Computed values

With HISS, we obtain for a C dangling bond (backed by three Si, a C adatom over a second-layer C) near the interface of SiO2 on the polar faces of 4H-SiC (model 2) (0.4 Å into the amorphous SiO2 from interface 1, the Si face, (0001), of 4H-SiC against SiO2) (remark: one site in one model; the same calculation in HSE06 missed its lab check) an effective correlation energy U_eff at charge state 0 of 1.03 eV.
Calculations on oxygen interstitial (O_i) in amorphous InGaZnO4 (at a site where it rests at charge 0 as a peroxide ion, with O bonded to Ga at 1.84 Å, In at 2.18 Å, and O bonded to Zn at 1.98 Å, Zn at 2.02 Å) with HSE06 (remark: a learned potential made the glass; not checked against measurements, and a related check on crystals missed; a single hole may be bound too weakly; one site in one model) yield an effective correlation energy U_eff of -0.69 eV.
Calculations on molecular O2 at an interstitial site in a-In-Zn-O (In:Zn atomic ratio 1:2) (at a site beside a void where it rests at charge 0 as a triplet O2 molecule, with O bonded to In at 2.52 Å, In at 2.55 Å, and O bonded to Zn at 2.49 Å) with HSE06 (remark: a learned potential made the glass; not checked against measurements, and a related check on crystals missed; one site in one model; includes a lasting rearrangement of the glass) yield an effective correlation energy U_eff of 0.07 eV.
With r2SCAN, we obtain for near-interface N vacancy in Si3N4/Si(001) (0.3 Å into the amorphous Si3N4 from interface 1, at a site bonded to 3 Si) (remark: one site in one model; a nearby site is lower; a lower state of another sort isn't counted; the carrier is trapped on other atoms nearby; the defect moves or rebonds away from this site; not converged with the cell's size; the same calculation in HSE06 missed its lab check) an effective correlation energy U_eff at charge state 0 of 0.55 eV.